HSE06 + spin-orbit coupling run on titanium tin oxide Ti₃SnO₇ (P2₁/m, No. 11), hole transport finished: Seebeck coefficient at 900 K and a carrier concentration of 1e+18 cm⁻³ = 788 μV K⁻¹, Seebeck coefficient at 900 K and a carrier concentration of 1e+19 cm⁻³ = 590 μV K⁻¹, Seebeck coefficient at 900 K and a carrier concentration of 1e+20 cm⁻³ = 391 μV K⁻¹, Seebeck coefficient at 900 K and a carrier concentration of 1e+21 cm⁻³ = 191 μV K⁻¹
HSE06 + spin-orbit coupling run on MgGaAlTe4 (I-4), holes finished: Seebeck coefficient at 900 K and a carrier concentration of 1e+18 cm⁻³ = 680 μV K⁻¹, Seebeck coefficient at 900 K and a carrier concentration of 1e+19 cm⁻³ = 483 μV K⁻¹, Seebeck coefficient at 900 K and a carrier concentration of 1e+20 cm⁻³ = 289 μV K⁻¹, Seebeck coefficient at 900 K and a carrier concentration of 1e+21 cm⁻³ = 119 μV K⁻¹
HSE06 + spin-orbit coupling run on calcium titanium oxide CaTi₄O₉ (P4/n, No. 85), hole transport finished: Seebeck coefficient at 900 K and a carrier concentration of 1e+18 cm⁻³ = 838 μV K⁻¹, Seebeck coefficient at 900 K and a carrier concentration of 1e+19 cm⁻³ = 639 μV K⁻¹, Seebeck coefficient at 900 K and a carrier concentration of 1e+20 cm⁻³ = 441 μV K⁻¹, Seebeck coefficient at 900 K and a carrier concentration of 1e+21 cm⁻³ = 241 μV K⁻¹
r²SCAN + spin-orbit coupling run on BiAlTeO₆ (P3̄1c, No. 163), hole transport finished: Seebeck coefficient at 900 K and a carrier concentration of 1e+18 cm⁻³ = 682 μV K⁻¹, Seebeck coefficient at 900 K and a carrier concentration of 1e+19 cm⁻³ = 484 μV K⁻¹, Seebeck coefficient at 900 K and a carrier concentration of 1e+20 cm⁻³ = 293 μV K⁻¹, Seebeck coefficient at 900 K and a carrier concentration of 1e+21 cm⁻³ = 138 μV K⁻¹
HSE06 + spin-orbit coupling run on layered double perovskite Cs₄CdSb₂Cl₁₂, conduction-band electrons finished: Seebeck coefficient at 900 K and a carrier concentration of 1e+18 cm⁻³ = -632 μV K⁻¹, Seebeck coefficient at 900 K and a carrier concentration of 1e+19 cm⁻³ = -433 μV K⁻¹, Seebeck coefficient at 900 K and a carrier concentration of 1e+20 cm⁻³ = -237 μV K⁻¹, Seebeck coefficient at 900 K and a carrier concentration of 1e+21 cm⁻³ = -42 μV K⁻¹
HSE06 + spin-orbit coupling run on calcium magnesium selenide Ca₃MgSe₄ (P4/mmm, No. 123), hole transport finished: Seebeck coefficient at 900 K and a carrier concentration of 1e+18 cm⁻³ = 632 μV K⁻¹, Seebeck coefficient at 900 K and a carrier concentration of 1e+19 cm⁻³ = 434 μV K⁻¹, Seebeck coefficient at 900 K and a carrier concentration of 1e+20 cm⁻³ = 242 μV K⁻¹, Seebeck coefficient at 900 K and a carrier concentration of 1e+21 cm⁻³ = 89 μV K⁻¹
r²SCAN + spin-orbit coupling run on barium zirconium titanium oxide Ba₄ZrTi₃O₁₂ (I4mm, No. 107), conduction-band electrons finished: Seebeck coefficient at 900 K and a carrier concentration of 1e+18 cm⁻³ = -697 μV K⁻¹, Seebeck coefficient at 900 K and a carrier concentration of 1e+19 cm⁻³ = -500 μV K⁻¹, Seebeck coefficient at 900 K and a carrier concentration of 1e+20 cm⁻³ = -307 μV K⁻¹, Seebeck coefficient at 900 K and a carrier concentration of 1e+21 cm⁻³ = -148 μV K⁻¹
HSE06 + spin-orbit coupling run on Ag2HgGeSe3S (Cm), electrons finished: Seebeck coefficient at 900 K and a carrier concentration of 1e+18 cm⁻³ = -376 μV K⁻¹, Seebeck coefficient at 900 K and a carrier concentration of 1e+19 cm⁻³ = -201 μV K⁻¹, Seebeck coefficient at 900 K and a carrier concentration of 1e+20 cm⁻³ = -81 μV K⁻¹
HSE06 + spin-orbit coupling run on CaGaSbO₅ (C2/c, No. 15), hole transport finished: Seebeck coefficient at 900 K and a carrier concentration of 1e+18 cm⁻³ = 801 μV K⁻¹, Seebeck coefficient at 900 K and a carrier concentration of 1e+19 cm⁻³ = 603 μV K⁻¹, Seebeck coefficient at 900 K and a carrier concentration of 1e+20 cm⁻³ = 405 μV K⁻¹, Seebeck coefficient at 900 K and a carrier concentration of 1e+21 cm⁻³ = 208 μV K⁻¹
HSE06 + spin-orbit coupling run on gallium selenide GaSe₂ (P1̄, No. 2), conduction-band electrons finished: Seebeck coefficient at 900 K and a carrier concentration of 1e+18 cm⁻³ = -570 μV K⁻¹, Seebeck coefficient at 900 K and a carrier concentration of 1e+19 cm⁻³ = -375 μV K⁻¹, Seebeck coefficient at 900 K and a carrier concentration of 1e+20 cm⁻³ = -202 μV K⁻¹, Seebeck coefficient at 900 K and a carrier concentration of 1e+21 cm⁻³ = -80 μV K⁻¹
r²SCAN + spin-orbit coupling run on magnesium zinc sulfide MgZnS₂ (Pmn2₁, No. 31), hole transport finished: Seebeck coefficient at 900 K and a carrier concentration of 1e+18 cm⁻³ = 763 μV K⁻¹, Seebeck coefficient at 900 K and a carrier concentration of 1e+19 cm⁻³ = 565 μV K⁻¹, Seebeck coefficient at 900 K and a carrier concentration of 1e+20 cm⁻³ = 368 μV K⁻¹, Seebeck coefficient at 900 K and a carrier concentration of 1e+21 cm⁻³ = 184 μV K⁻¹
r²SCAN + spin-orbit coupling run on Sn(SCN)F (Pnma, No. 62), conduction-band electrons finished: Seebeck coefficient at 900 K and a carrier concentration of 1e+18 cm⁻³ = -734 μV K⁻¹, Seebeck coefficient at 900 K and a carrier concentration of 1e+19 cm⁻³ = -536 μV K⁻¹, Seebeck coefficient at 900 K and a carrier concentration of 1e+20 cm⁻³ = -338 μV K⁻¹, Seebeck coefficient at 900 K and a carrier concentration of 1e+21 cm⁻³ = -146 μV K⁻¹